CaZn2IrO6 (calcium zinc iridium oxide) (No. 15)
functional: r²SCAN
effective mass of electrons: 3.40 m_e